First-principles data

At the PET-OMAD-S (machine-learned potential) level, PbCdGe2P4 (I-4, #82) (remark: doubtful: the cell and its end members may not have kept one structure) shows a CdGeP2–PbGeP2 mixing energy (I-42d endmembers as reference) of 64.30 meV per atom.